DFT results

At the harmonic transition-state theory on RPBE//rev-vdW-DF2 level, the reaction NiCp2* → Ni(cyclo[CCHCHCHCH])(Cp)* + H* on Ni/Si-terminated NiSi(111) precovered with 5.2 CH3 per nm² (1.54 nm² surface supercell) (remark: the barrier may be too high, as the path starts above the reactants' lowest state; the layer rearranges into a higher form than its reference, and a lower one may exist; may be too fast, as any rise to the separated fragments isn't counted) shows a common logarithm of the reaction probability per surface collision from the gas phase at 300 °C, layer blocking not included of -29.4.

According to HSE06 (partly with r2SCAN force constants) + T-matrix and Boltzmann transport, a sodium-on-indium substitution in GaInZnO$_4$ (R3m, rhombohedral) (ordered model, q = 0, defect density 1e20 cm⁻³, orientational average) (remark: the same calculation in r2SCAN missed its lab check; the real, disordered material conducts heat much less well; probably a little high, from the phonon mesh) has a drop in κ$_{lat}$ at T = 300 K of 32 % and an additional thermal resistivity at 300 K of 19 m K/kW.

According to PBEsol ΔSCF on r2SCAN+rVV10 geometries, an O atom (bonded to C, and to Hf of the surface) of intact adsorbed CO2 on monoclinic HfO$_2$ with a fluorinated (001) face carrying bridging fluorine at an areal density of 7.6 nm⁻² (at a coverage of 0.95/nm²) (remark: not checked against measurements; one of several forms of this termination; the surface is metastable, as it has a lower form) has an O 1s XPS chemical shift referenced to the O atom bonded to C in the free CO$_2$ molecule of -0.45 eV.

At the LC-ωPBE-D3(BJ)/SMD//B3LYP-D4 level, Si–O bond scission via acidic hydrolysis with H$_3$O⁺(aq) in the SiF$_3$–OB(OH)$_2$ cluster model of borosilicate glass (explicit solvation by 3 further H2O, 1 mol dm⁻³ etchant, by an associative mechanism) (remark: this method missed its lab check; probably too high, as the hydronium must stay beside the bond) shows a log10 k (Eyring, per bond, k in s⁻¹, 25 °C, 1 M etchant) of 1.5.